DFT results

4-atom Mn cluster on β-Si$_{3}$N$_{4}$(10$\bar{1}$0) with 4.5 NH$_{2}$ and 4.5 NH per nm², unreacted on the surface
functional: r2SCAN+rVV10
remark: this method missed its lab check; may include a change of the surface itself; its magnetic state differs between methods; the flat form isn't level
heaped or upright minus flat-lying energy difference: -0.33 eV

Au_n cluster (n = 6) on silylated α-cristobalite SiO$_{2}$(101) (OSiMe3 coverage 2.4 nm⁻², OH coverage 2.4 nm⁻²), unreacted on the surface
functional: PBEsol
remark: the same calculation in r2SCAN+rVV10 missed its lab check; may include a change of the surface itself; an atom lies within the surface; the flat form may be barely stable, or a saddle; the flat form isn't level
heaped or upright minus flat-lying energy difference: -0.63 eV